Relaxed structures from a DFT study of Cd on Ga's site next to Si on Ga's site in GaN (P63mc)

They can include metastable forms and reference structures, such as a clean host or a free molecule. Learned potentials proposed many of the starting structures, and made any amorphous part.

A periodic cell (CdGa148N150Si, charge +1, net moment 1 μB), relaxed in HSE06:
300
Lattice="15.9242 0 0 -7.9621 13.7908 0 0 0 15.534" pbc="T T T"
Ga 0.009 1.824 0.002
Ga 9.557 1.848 0.001
Ga -4.79 10.128 0
Ga 4.78 10.102 -0.002
Ga -6.37 12.859 0.002
Ga -0.001 12.872 0
Ga 3.198 12.851 0.008
Ga 6.344 12.867 0.004
N 12.729 1.829 1.781
N 3.18 1.838 1.948
N 6.37 1.839 1.948
N 9.555 1.839 1.947
N 11.137 4.593 1.946
N 9.555 7.353 1.949
N 7.959 10.114 1.949
N 6.364 12.872 1.948
N -0.003 1.832 1.95
N 1.604 4.599 1.953
N 4.783 4.598 1.952
N 7.958 4.598 1.951
N -3.192 7.365 1.955
N 0.006 7.365 1.954
N 3.186 7.356 1.951
N 6.37 7.356 1.95
N -4.784 10.117 1.953
N -1.594 10.115 1.951
N 1.598 10.119 1.952
N 4.778 10.111 1.951
N -6.373 12.866 1.954
N -3.188 12.871 1.951
N 0 12.871 1.952
N 3.187 12.865 1.952
N -1.588 4.6 2.199
Ga 1.6 0.908 2.589
Ga 4.776 0.918 2.585
Ga 7.955 0.916 2.587
Ga 11.13 0.903 2.567
Ga 14.333 0.912 2.564
Ga 0.064 3.65 2.615
Ga 12.683 3.648 2.581
Ga 3.199 3.676 2.589
Ga 6.368 3.676 2.59
Ga 9.536 3.678 2.592
Ga 1.596 6.439 2.591
Ga 4.779 6.437 2.588
Ga 7.96 6.437 2.588
Ga 11.144 6.441 2.589
Ga -1.592 6.509 2.617
Ga -3.191 9.209 2.591
Ga 0.004 9.208 2.589
Ga 3.186 9.193 2.589
Ga 6.37 9.191 2.589
Ga 9.551 9.194 2.586
Ga 1.587 11.95 2.593
Ga 4.776 11.941 2.594
Ga 7.963 11.947 2.589
Ga -4.778 11.953 2.591
Ga -1.596 11.954 2.588
N 1.589 0.918 4.54
N 4.776 0.92 4.538
N 7.963 0.92 4.538
N 11.155 0.924 4.513
N 14.318 0.926 4.513
N 3.186 3.677 4.542
N 6.37 3.676 4.541
N 9.552 3.677 4.538
N 12.732 3.661 4.526
N 1.591 6.436 4.544
N 4.777 6.436 4.54
N 7.962 6.435 4.54
N 11.147 6.433 4.54
N -3.187 9.197 4.543
N 0 9.197 4.542
N 3.184 9.195 4.541
N 6.369 9.194 4.541
N 9.552 9.194 4.539
N -4.779 11.954 4.542
N -1.593 11.954 4.54
N 1.592 11.955 4.541
N 4.776 11.951 4.539
N 7.959 11.954 4.539
N 0.008 3.673 4.558
N -1.594 6.445 4.562
Ga -0.003 1.828 5.179
Ga 3.185 1.838 5.178
Ga 6.368 1.838 5.177
Ga 9.553 1.838 5.171
Ga 12.736 1.828 5.187
Ga -1.593 4.596 5.173
Ga 1.604 4.602 5.189
Ga 4.779 4.598 5.178
Ga 7.958 4.598 5.179
Ga 11.138 4.599 5.178
Ga -3.195 7.364 5.188
Ga 0.009 7.364 5.188
Ga 3.188 7.357 5.177
Ga 6.369 7.355 5.177
Ga 9.551 7.356 5.177
Ga -4.781 10.116 5.178
Ga -1.594 10.117 5.179
Ga 1.594 10.115 5.179
Ga 4.777 10.11 5.18
Ga 7.96 10.113 5.178
Ga -6.371 12.869 5.179
Ga -3.186 12.873 5.177
Ga -0.003 12.872 5.179
Ga 3.185 12.87 5.171
Ga 6.367 12.87 5.17
N -0.005 1.837 7.128
N 3.183 1.838 7.129
N 6.369 1.838 7.129
N 9.555 1.837 7.122
N 12.737 1.839 7.13
N -1.596 4.595 7.124
N 1.59 4.596 7.137
N 4.777 4.597 7.129
N 7.963 4.596 7.13
N 11.148 4.594 7.127
N -3.187 7.355 7.137
N -0.002 7.355 7.137
N 3.185 7.355 7.129
N 6.369 7.355 7.129
N 9.554 7.355 7.128
N -4.78 10.114 7.13
N -1.594 10.114 7.13
N 1.592 10.115 7.13
N 4.776 10.115 7.131
N 7.96 10.114 7.13
N -6.373 12.872 7.13
N -3.186 12.872 7.129
N -0.001 12.872 7.13
N 3.184 12.874 7.123
N 6.367 12.873 7.122
Ga 1.592 0.918 7.766
Ga 4.776 0.919 7.766
Ga 7.961 0.919 7.766
Ga 11.141 0.916 7.764
Ga 14.332 0.915 7.764
Ga -0.004 3.677 7.77
Ga 3.187 3.675 7.767
Ga 6.368 3.676 7.765
Ga 9.553 3.674 7.765
Ga 12.739 3.68 7.769
Ga -1.594 6.434 7.771
Ga 1.594 6.438 7.767
Ga 4.777 6.436 7.765
Ga 7.961 6.436 7.766
Ga 11.143 6.436 7.766
Ga -3.187 9.198 7.766
Ga -0.002 9.198 7.767
Ga 3.184 9.194 7.766
Ga 6.369 9.193 7.766
Ga 9.553 9.194 7.766
Ga -4.779 11.952 7.765
Ga -1.595 11.953 7.766
Ga 1.591 11.953 7.765
Ga 4.776 11.953 7.765
Ga 7.959 11.952 7.765
N 1.589 0.92 9.719
N 4.775 0.92 9.72
N 7.963 0.921 9.721
N 11.142 0.916 9.714
N 14.33 0.915 9.714
N -0.007 3.676 9.729
N 3.185 3.675 9.717
N 6.369 3.676 9.717
N 9.554 3.673 9.721
N 12.739 3.678 9.723
N -1.594 6.43 9.727
N 1.593 6.437 9.716
N 4.776 6.435 9.717
N 7.961 6.435 9.718
N 11.143 6.432 9.718
N -3.187 9.196 9.717
N -0.002 9.196 9.718
N 3.184 9.194 9.718
N 6.369 9.194 9.719
N 9.552 9.193 9.719
N -4.78 11.953 9.717
N -1.594 11.953 9.719
N 1.593 11.954 9.719
N 4.776 11.954 9.721
N 7.956 11.953 9.72
Ga 12.736 1.833 10.331
Ga 1.596 4.599 10.348
Ga -3.191 7.359 10.348
Ga 0.003 7.358 10.349
Ga -0.004 1.832 10.353
Ga 3.183 1.838 10.355
Ga 6.368 1.838 10.354
Ga 9.554 1.836 10.358
Ga -1.597 4.596 10.377
Ga 4.777 4.597 10.352
Ga 7.959 4.597 10.35
Ga 11.143 4.597 10.354
Ga 3.185 7.355 10.354
Ga 6.368 7.354 10.353
Ga 9.552 7.355 10.355
Ga -4.78 10.114 10.352
Ga -1.594 10.114 10.355
Ga 1.592 10.114 10.353
Ga 4.776 10.111 10.351
Ga 7.96 10.113 10.354
Ga -6.372 12.87 10.352
Ga -3.187 12.871 10.353
Ga -0.002 12.871 10.353
Ga 3.183 12.871 10.355
Ga 6.367 12.871 10.358
N -0.015 1.82 12.312
N 3.178 1.837 12.31
N 6.371 1.837 12.309
N 9.564 1.832 12.324
N 12.732 1.823 12.278
N 1.6 4.601 12.296
N 4.779 4.597 12.304
N 7.959 4.596 12.303
N 11.143 4.592 12.314
N -3.198 7.364 12.297
N 0.007 7.362 12.299
N 3.186 7.356 12.308
N 6.369 7.355 12.306
N 9.554 7.353 12.31
N -4.783 10.116 12.304
N -1.594 10.114 12.308
N 1.595 10.118 12.306
N 4.777 10.113 12.305
N 7.959 10.116 12.309
N -6.374 12.868 12.304
N -3.188 12.871 12.307
N -0.001 12.871 12.307
N 3.185 12.876 12.319
N 6.364 12.879 12.323
N -1.605 4.59 12.357
Ga 1.589 0.911 12.944
Ga 4.775 0.918 12.942
Ga 7.96 0.915 12.941
Ga 11.158 0.918 12.937
Ga 14.309 0.926 12.935
Ga 12.71 3.639 12.929
Ga 0.027 3.663 12.933
Ga 3.19 3.678 12.943
Ga 6.367 3.677 12.94
Ga 9.542 3.678 12.941
Ga 1.593 6.437 12.942
Ga 4.777 6.435 12.942
Ga 7.96 6.435 12.94
Ga 11.148 6.436 12.941
Ga -1.597 6.47 12.932
Ga -3.191 9.202 12.942
Ga 0.002 9.201 12.943
Ga 3.184 9.193 12.941
Ga 6.369 9.192 12.94
Ga 9.553 9.195 12.941
Ga 4.775 11.944 12.941
Ga -4.78 11.952 12.94
Ga -1.596 11.953 12.942
Ga 1.589 11.953 12.94
Ga 7.961 11.953 12.941
N 1.581 0.888 14.898
N 4.778 0.918 14.896
N 7.984 0.918 14.897
N 11.254 0.943 14.95
N 14.183 0.993 14.947
N 12.561 3.421 14.896
N 0.17 3.577 14.853
N 3.222 3.673 14.894
N 6.372 3.673 14.893
N 9.52 3.671 14.892
N 1.592 6.437 14.898
N 4.781 6.437 14.896
N 7.963 6.435 14.895
N 11.159 6.408 14.9
N -1.599 6.636 14.858
N -3.206 9.232 14.895
N 0.018 9.236 14.895
N 3.187 9.197 14.896
N 6.37 9.194 14.894
N 9.549 9.194 14.897
N 4.776 11.944 14.895
N -4.783 11.957 14.894
N -1.591 11.961 14.896
N 1.605 11.976 14.896
N 7.941 11.972 14.898
Ga 3.18 1.836 15.525
Ga 6.373 1.838 15.529
Si 12.698 1.807 15.517
Cd -1.608 4.594 15.457
Ga 1.635 4.592 15.527
Ga 4.792 4.597 15.532
Ga 7.945 4.6 15.532
Ga 11.104 4.567 15.53
Ga 9.555 7.35 15.529
Ga -3.203 7.402 15.531
Ga 0.016 7.398 15.528
Ga 3.187 7.356 15.53
Ga 6.371 7.356 15.531
Ga -1.594 10.122 15.528
Ga 1.605 10.132 15.532
Ga 7.955 10.116 15.53
Ga -3.188 12.872 15.531

A periodic cell (CdGa148N150Si, charge +1, net moment 1 μB), relaxed in HSE06:
300
Lattice="15.9242 0 0 -7.9621 13.7908 0 0 0 15.534" pbc="T T T"
Ga -0.028 1.805 0.033
Ga 3.178 1.839 0.002
Ga 6.371 1.838 -0.001
Ga 9.556 1.846 0.005
Cd -1.652 4.619 0.011
Ga 1.649 4.63 0.022
Ga 4.79 4.603 0.003
Ga 7.947 4.599 0.002
Ga 11.111 4.561 0.004
Ga 3.193 7.365 0
Ga 6.376 7.356 0
Ga -4.786 10.123 0.003
Ga 1.605 10.133 0.001
Ga 4.782 10.103 0.001
Ga 7.958 10.114 -0.001
Ga -6.377 12.863 0.008
Ga -3.188 12.874 0.001
Ga -0.002 12.872 0.002
Ga 3.196 12.852 0.013
Ga 6.341 12.862 0.01
N 12.727 1.829 1.783
N 9.554 1.837 1.948
N 11.148 4.586 1.95
N 9.561 7.35 1.949
N -0.009 1.836 1.96
N 3.178 1.839 1.952
N 6.368 1.838 1.95
N 1.595 4.597 1.961
N 4.779 4.597 1.953
N 7.961 4.596 1.952
N -3.179 7.352 1.951
N 0.002 7.358 1.953
N 3.186 7.355 1.953
N 6.373 7.354 1.952
N -4.779 10.114 1.953
N -1.593 10.114 1.95
N 1.596 10.117 1.953
N 4.78 10.111 1.952
N 7.962 10.114 1.95
N -6.373 12.87 1.954
N -3.188 12.872 1.952
N -0.001 12.871 1.953
N 3.186 12.865 1.955
N 6.364 12.872 1.951
N -1.583 4.582 2.153
Ga 1.595 0.913 2.598
Ga 4.775 0.918 2.589
Ga 7.955 0.916 2.59
Ga 11.134 0.909 2.569
Ga 14.325 0.915 2.574
Ga 0.018 3.674 2.639
Ga 3.191 3.677 2.598
Ga 6.369 3.676 2.592
Ga 9.547 3.678 2.594
Ga 12.73 3.671 2.601
Ga -1.585 6.447 2.624
Ga 1.592 6.442 2.597
Ga 4.779 6.437 2.591
Ga 7.964 6.435 2.589
Ga 11.154 6.433 2.588
Ga -3.184 9.194 2.589
Ga 0.001 9.198 2.59
Ga 3.185 9.193 2.591
Ga 6.372 9.191 2.591
Ga 9.556 9.191 2.588
Ga 1.586 11.949 2.595
Ga 4.775 11.941 2.597
Ga 7.962 11.948 2.592
Ga -4.777 11.95 2.593
Ga -1.596 11.951 2.589
N 1.589 0.916 4.545
N 4.775 0.919 4.541
N 7.962 0.919 4.539
N 11.154 0.921 4.516
N 14.318 0.925 4.52
N 3.188 3.676 4.547
N 6.37 3.676 4.542
N 9.551 3.676 4.54
N 12.723 3.653 4.548
N 1.592 6.435 4.548
N 4.779 6.435 4.542
N 7.963 6.434 4.541
N 11.15 6.43 4.541
N -3.187 9.194 4.541
N 0.001 9.196 4.542
N 3.185 9.194 4.542
N 6.37 9.193 4.542
N 9.553 9.192 4.539
N 4.776 11.949 4.542
N -4.779 11.952 4.542
N -1.594 11.953 4.541
N 1.591 11.954 4.543
N 7.959 11.953 4.541
N 0.019 3.666 4.58
N -1.592 6.448 4.573
Ga -0.002 1.831 5.187
Ga 3.184 1.837 5.181
Ga 6.368 1.838 5.179
Ga 9.554 1.837 5.171
Ga 12.733 1.831 5.194
Ga -1.594 4.592 5.164
Ga 1.601 4.598 5.196
Ga 4.78 4.597 5.18
Ga 7.96 4.597 5.18
Ga 11.141 4.594 5.182
Ga -3.188 7.359 5.188
Ga 0.003 7.361 5.19
Ga 3.187 7.356 5.178
Ga 6.371 7.354 5.178
Ga 9.555 7.353 5.176
Ga -4.779 10.112 5.177
Ga -1.593 10.114 5.177
Ga 1.593 10.114 5.179
Ga 4.778 10.11 5.181
Ga 7.962 10.111 5.179
Ga -6.37 12.867 5.181
Ga -3.186 12.871 5.179
Ga -0.003 12.871 5.179
Ga 3.184 12.87 5.172
Ga 6.366 12.87 5.173
N -0.004 1.833 7.137
N 3.183 1.837 7.133
N 6.369 1.838 7.132
N 9.554 1.836 7.124
N 12.736 1.833 7.138
N -1.596 4.594 7.126
N 1.594 4.597 7.145
N 4.778 4.597 7.132
N 7.962 4.595 7.132
N 11.144 4.595 7.132
N -3.189 7.356 7.139
N 0.002 7.357 7.14
N 3.188 7.357 7.129
N 6.371 7.355 7.13
N 9.553 7.355 7.128
N -4.78 10.114 7.129
N -1.594 10.115 7.128
N 1.594 10.115 7.13
N 4.778 10.114 7.133
N 7.962 10.113 7.131
N -6.372 12.87 7.133
N -3.187 12.872 7.131
N -0.001 12.872 7.132
N 3.184 12.872 7.124
N 6.368 12.87 7.124
Ga 1.592 0.917 7.768
Ga 4.777 0.918 7.767
Ga 7.961 0.919 7.766
Ga 11.14 0.915 7.765
Ga 14.33 0.912 7.766
Ga -0.005 3.677 7.765
Ga 3.189 3.676 7.768
Ga 6.369 3.677 7.766
Ga 9.552 3.674 7.766
Ga 12.738 3.679 7.763
Ga -1.593 6.433 7.763
Ga 1.597 6.44 7.765
Ga 4.779 6.436 7.766
Ga 7.962 6.436 7.766
Ga 11.143 6.435 7.765
Ga -3.186 9.197 7.764
Ga -0.001 9.199 7.765
Ga 3.185 9.194 7.766
Ga 6.37 9.193 7.766
Ga 9.554 9.193 7.766
Ga -4.778 11.951 7.766
Ga -1.594 11.952 7.766
Ga 1.592 11.952 7.765
Ga 4.776 11.952 7.765
Ga 7.96 11.951 7.766
N 1.59 0.919 9.723
N 4.775 0.92 9.722
N 7.962 0.921 9.723
N 11.139 0.915 9.716
N 14.329 0.913 9.716
N -0.005 3.677 9.729
N 3.188 3.675 9.72
N 6.369 3.676 9.72
N 9.553 3.672 9.723
N 12.737 3.677 9.72
N -1.593 6.434 9.722
N 1.598 6.44 9.714
N 4.779 6.436 9.719
N 7.962 6.435 9.72
N 11.142 6.433 9.717
N -3.186 9.199 9.715
N 0 9.201 9.715
N 3.185 9.195 9.719
N 6.37 9.194 9.72
N 9.553 9.193 9.72
N -4.78 11.953 9.719
N -1.594 11.954 9.719
N 1.593 11.955 9.72
N 4.776 11.954 9.723
N 7.958 11.953 9.723
Ga -0.006 1.831 10.343
Ga 12.734 1.832 10.327
Ga 1.599 4.603 10.336
Ga -3.192 7.36 10.34
Ga 0.006 7.362 10.339
Ga 3.184 1.839 10.355
Ga 6.368 1.839 10.354
Ga 9.553 1.836 10.359
Ga -1.601 4.599 10.357
Ga 4.779 4.599 10.352
Ga 7.96 4.597 10.351
Ga 11.142 4.597 10.35
Ga 3.188 7.358 10.353
Ga 6.371 7.355 10.353
Ga 9.553 7.355 10.355
Ga -4.779 10.114 10.352
Ga -1.594 10.115 10.353
Ga 1.593 10.115 10.352
Ga 4.777 10.112 10.352
Ga 7.962 10.112 10.355
Ga -6.371 12.869 10.353
Ga -3.187 12.871 10.354
Ga -0.002 12.871 10.353
Ga 3.182 12.871 10.357
Ga 6.367 12.87 10.359
N -0.018 1.825 12.31
N 3.177 1.84 12.313
N 6.369 1.838 12.311
N 9.563 1.832 12.325
N 12.732 1.822 12.274
N -1.61 4.594 12.34
N 1.601 4.606 12.29
N 4.778 4.598 12.307
N 7.96 4.596 12.306
N 11.144 4.592 12.31
N -3.199 7.365 12.287
N 0.015 7.368 12.284
N 3.19 7.358 12.308
N 6.372 7.355 12.308
N 9.556 7.353 12.312
N -4.782 10.118 12.306
N -1.593 10.115 12.307
N 1.597 10.12 12.306
N 4.779 10.114 12.307
N 7.962 10.117 12.311
N -6.374 12.873 12.309
N -3.188 12.873 12.309
N -0.001 12.872 12.308
N 3.185 12.877 12.32
N 6.365 12.88 12.325
Ga 1.587 0.917 12.937
Ga 4.774 0.919 12.942
Ga 7.96 0.916 12.943
Ga 11.158 0.919 12.938
Ga 14.305 0.926 12.931
Ga 12.71 3.638 12.926
Ga 0.013 3.679 12.875
Ga 3.188 3.681 12.936
Ga 6.368 3.677 12.94
Ga 9.545 3.678 12.941
Ga 1.594 6.445 12.935
Ga 4.78 6.438 12.943
Ga 7.963 6.435 12.942
Ga 11.152 6.434 12.938
Ga -1.591 6.478 12.91
Ga -3.188 9.2 12.939
Ga 0.004 9.202 12.94
Ga 3.186 9.196 12.941
Ga 6.371 9.192 12.941
Ga 9.555 9.194 12.942
Ga 4.774 11.944 12.942
Ga -4.779 11.954 12.94
Ga -1.595 11.953 12.942
Ga 1.589 11.954 12.942
Ga 7.961 11.953 12.943
N 0.199 3.571 14.814
N -1.573 6.623 14.815
N 1.563 0.917 14.898
N 4.771 0.922 14.898
N 7.98 0.919 14.898
N 14.18 0.993 14.947
N 12.574 3.414 14.875
N 3.202 3.676 14.893
N 6.366 3.674 14.894
N 9.524 3.669 14.894
N 1.596 6.446 14.894
N 4.782 6.438 14.898
N 7.967 6.434 14.896
N 11.168 6.402 14.898
N -3.197 9.221 14.893
N 0.02 9.237 14.893
N 3.188 9.2 14.896
N 6.373 9.194 14.895
N 9.553 9.193 14.898
N 4.775 11.944 14.896
N -4.787 11.963 14.896
N -1.594 11.962 14.896
N 1.604 11.977 14.897
N 7.941 11.975 14.901
N 11.253 0.943 14.95
Si 12.693 1.809 15.524
Ga 9.563 7.346 15.531
Ga -3.187 7.384 15.532
Ga 0.015 7.401 15.531
Ga -1.591 10.122 15.53

A periodic cell (CdGa148N150Si), relaxed in HSE06:
300
Lattice="15.9242 0 0 -7.9621 13.7908 0 0 0 15.534" pbc="T T T"
Ga 0.006 1.847 0.001
Ga 9.561 1.85 0.002
Cd -1.598 4.599 -0.001
Ga 4.789 4.597 0
Ga 7.95 4.599 0.001
Ga 11.123 4.562 0.001
Ga -4.786 10.125 0.001
Ga 1.603 10.129 -0.001
Ga 4.78 10.103 0
Ga -6.371 12.864 0.004
Ga 0 12.871 0.001
Ga 3.199 12.855 0.011
Ga 6.345 12.876 0.005
N 12.727 1.832 1.78
N -0.004 1.838 1.95
N 3.18 1.838 1.948
N 6.37 1.838 1.95
N 9.555 1.839 1.948
N 6.363 12.873 1.949
N 1.595 4.595 1.952
N 4.781 4.597 1.954
N 7.959 4.597 1.954
N 11.142 4.59 1.951
N -3.186 7.36 1.954
N -0.001 7.359 1.952
N 3.184 7.355 1.951
N 6.371 7.355 1.952
N 9.556 7.353 1.95
N -4.782 10.117 1.955
N -1.594 10.115 1.95
N 1.596 10.118 1.953
N 4.778 10.112 1.952
N 7.959 10.115 1.95
N -6.373 12.869 1.956
N -3.187 12.871 1.952
N 0 12.871 1.953
N 3.186 12.866 1.955
N -1.595 4.595 2.172
Ga 1.591 0.918 2.587
Ga 4.774 0.92 2.584
Ga 7.957 0.917 2.588
Ga 11.139 0.913 2.564
Ga 14.332 0.923 2.559
Ga 0.008 3.68 2.62
Ga 3.184 3.679 2.586
Ga 6.368 3.677 2.59
Ga 9.548 3.681 2.592
Ga 12.733 3.682 2.595
Ga -1.593 6.446 2.618
Ga 1.586 6.434 2.584
Ga 4.776 6.436 2.587
Ga 7.963 6.436 2.588
Ga 11.153 6.436 2.585
Ga -3.187 9.195 2.588
Ga -0.001 9.194 2.586
Ga 3.183 9.191 2.588
Ga 6.37 9.191 2.589
Ga 9.554 9.193 2.586
Ga 1.587 11.949 2.593
Ga 4.777 11.944 2.593
Ga -4.779 11.952 2.591
Ga -1.596 11.951 2.587
Ga 7.962 11.951 2.588
N 1.59 0.916 4.54
N 4.776 0.92 4.539
N 7.962 0.919 4.539
N 11.153 0.921 4.514
N 14.317 0.926 4.513
N 3.188 3.677 4.541
N 6.37 3.676 4.542
N 9.548 3.676 4.54
N 12.717 3.653 4.549
N 1.591 6.435 4.543
N 4.778 6.436 4.54
N 7.961 6.435 4.541
N 11.147 6.432 4.541
N -3.189 9.198 4.543
N 0.001 9.199 4.541
N 3.185 9.195 4.541
N 6.369 9.194 4.542
N 9.552 9.194 4.54
N -4.779 11.953 4.543
N -1.594 11.954 4.54
N 1.591 11.955 4.542
N 4.776 11.95 4.54
N 7.958 11.953 4.539
N 0.017 3.667 4.573
N -1.595 6.456 4.575
Ga -0.002 1.834 5.178
Ga 3.183 1.839 5.175
Ga 6.368 1.838 5.177
Ga 9.555 1.838 5.169
Ga 12.734 1.833 5.189
Ga -1.595 4.595 5.15
Ga 1.598 4.597 5.187
Ga 4.777 4.597 5.176
Ga 7.959 4.597 5.179
Ga 11.141 4.594 5.18
Ga -3.189 7.361 5.187
Ga 0.002 7.36 5.186
Ga 3.184 7.354 5.174
Ga 6.369 7.354 5.177
Ga 9.555 7.354 5.175
Ga -4.78 10.114 5.176
Ga -1.594 10.114 5.175
Ga 1.592 10.114 5.177
Ga 4.776 10.111 5.179
Ga 7.961 10.113 5.177
Ga -6.371 12.871 5.177
Ga -3.186 12.872 5.177
Ga -0.003 12.871 5.178
Ga 3.184 12.872 5.17
Ga 6.366 12.874 5.168
N -0.004 1.832 7.131
N 3.184 1.837 7.128
N 6.369 1.838 7.131
N 9.555 1.837 7.123
N 12.736 1.833 7.136
N -1.597 4.595 7.118
N 1.594 4.597 7.139
N 4.778 4.597 7.129
N 7.962 4.596 7.132
N 11.143 4.596 7.132
N -3.19 7.357 7.139
N 0.002 7.358 7.138
N 3.187 7.357 7.127
N 6.37 7.355 7.13
N 9.552 7.356 7.128
N -4.781 10.114 7.129
N -1.594 10.115 7.128
N 1.593 10.116 7.13
N 4.777 10.115 7.132
N 7.96 10.114 7.13
N -6.373 12.87 7.13
N -3.186 12.872 7.13
N -0.001 12.872 7.131
N 3.184 12.873 7.123
N 6.367 12.871 7.121
Ga 1.591 0.919 7.765
Ga 4.775 0.919 7.767
Ga 7.962 0.92 7.766
Ga 11.142 0.916 7.765
Ga 14.332 0.914 7.764
Ga -0.006 3.678 7.761
Ga 3.186 3.676 7.765
Ga 6.369 3.677 7.766
Ga 9.554 3.675 7.767
Ga 12.741 3.681 7.761
Ga -1.594 6.431 7.761
Ga 1.595 6.438 7.764
Ga 4.777 6.436 7.765
Ga 7.962 6.436 7.766
Ga 11.143 6.436 7.766
Ga -3.187 9.197 7.765
Ga -0.001 9.197 7.765
Ga 3.184 9.193 7.765
Ga 6.369 9.193 7.766
Ga 9.553 9.194 7.766
Ga -4.779 11.952 7.765
Ga -1.594 11.952 7.766
Ga 1.592 11.953 7.765
Ga 4.776 11.953 7.764
Ga 7.959 11.952 7.765
N 1.592 0.919 9.718
N 4.776 0.92 9.72
N 7.964 0.921 9.722
N 11.141 0.916 9.716
N 14.33 0.913 9.712
N -0.005 3.676 9.72
N 3.188 3.674 9.715
N 6.37 3.676 9.719
N 9.554 3.673 9.722
N 12.739 3.678 9.716
N -1.593 6.432 9.718
N 1.597 6.439 9.711
N 4.778 6.436 9.717
N 7.962 6.435 9.719
N 11.141 6.433 9.717
N -3.186 9.199 9.715
N -0.001 9.2 9.715
N 3.185 9.195 9.718
N 6.369 9.194 9.72
N 9.552 9.193 9.719
N -4.779 11.953 9.717
N -1.593 11.954 9.719
N 1.594 11.954 9.72
N 4.776 11.954 9.722
N 7.957 11.953 9.721
Ga -0.004 1.834 10.349
Ga 12.737 1.835 10.329
Ga 1.596 4.6 10.342
Ga -3.189 7.358 10.343
Ga 0.004 7.358 10.343
Ga 3.182 1.839 10.357
Ga 6.368 1.839 10.355
Ga 9.555 1.837 10.361
Ga -1.595 4.597 10.369
Ga 4.777 4.597 10.354
Ga 7.961 4.597 10.353
Ga 11.147 4.596 10.354
Ga 3.185 7.355 10.355
Ga 6.369 7.354 10.354
Ga 9.554 7.355 10.357
Ga -4.779 10.114 10.354
Ga -1.594 10.113 10.356
Ga 1.592 10.113 10.354
Ga 4.776 10.112 10.353
Ga 7.961 10.113 10.355
Ga -6.371 12.871 10.354
Ga -3.187 12.871 10.355
Ga -0.002 12.871 10.354
Ga 3.183 12.872 10.358
Ga 6.368 12.873 10.36
N -0.014 1.818 12.301
N 3.179 1.838 12.311
N 6.371 1.837 12.31
N 9.565 1.833 12.326
N 12.734 1.824 12.273
N -1.603 4.591 12.335
N 1.605 4.604 12.284
N 4.781 4.597 12.305
N 7.962 4.596 12.305
N 11.146 4.592 12.31
N -3.2 7.365 12.285
N 0.013 7.365 12.285
N 3.189 7.357 12.307
N 6.371 7.355 12.307
N 9.555 7.354 12.311
N -4.782 10.117 12.305
N -1.593 10.114 12.308
N 1.596 10.119 12.306
N 4.778 10.114 12.307
N 7.96 10.116 12.31
N -6.373 12.869 12.306
N -3.187 12.872 12.308
N 0 12.871 12.308
N 3.186 12.877 12.32
N 6.365 12.879 12.324
Ga 1.585 0.916 12.946
Ga 4.774 0.919 12.944
Ga 7.962 0.916 12.944
Ga 11.163 0.922 12.941
Ga 14.311 0.932 12.935
Ga 12.722 3.644 12.936
Ga 0.025 3.668 12.929
Ga 3.185 3.681 12.944
Ga 6.369 3.678 12.943
Ga 9.55 3.681 12.945
Ga 1.59 6.436 12.939
Ga 4.777 6.435 12.944
Ga 7.963 6.435 12.943
Ga 11.154 6.434 12.941
Ga -1.594 6.468 12.929
Ga -3.189 9.196 12.944
Ga 0.002 9.195 12.944
Ga 3.184 9.193 12.943
Ga 6.37 9.192 12.942
Ga 9.555 9.194 12.944
Ga 4.776 11.946 12.943
Ga -4.78 11.952 12.943
Ga -1.595 11.951 12.944
Ga 1.59 11.953 12.943
Ga 7.962 11.955 12.944
N 0.176 3.578 14.82
N -1.596 6.641 14.822
N 1.579 0.889 14.898
N 4.778 0.919 14.897
N 7.984 0.919 14.899
N 14.183 0.994 14.944
N 12.559 3.418 14.876
N 3.223 3.676 14.894
N 6.374 3.674 14.895
N 9.524 3.673 14.895
N 1.594 6.438 14.894
N 4.782 6.438 14.898
N 7.964 6.435 14.897
N 11.161 6.407 14.898
N -3.207 9.231 14.895
N 0.02 9.236 14.895
N 3.188 9.197 14.897
N 6.371 9.194 14.895
N 9.55 9.194 14.898
N 4.777 11.944 14.897
N -4.784 11.957 14.896
N -1.591 11.961 14.897
N 1.606 11.976 14.898
N 7.941 11.972 14.9
N 11.254 0.942 14.951
Ga 3.176 1.839 15.525
Ga 6.373 1.839 15.53
Si 12.699 1.819 15.517
Ga 1.619 4.588 15.524
Ga 9.563 7.346 15.53
Ga -3.184 7.387 15.528
Ga 0.002 7.386 15.524
Ga 3.182 7.353 15.53
Ga 6.372 7.356 15.532
Ga -1.594 10.117 15.527
Ga 7.956 10.117 15.532
Ga -3.188 12.872 15.532
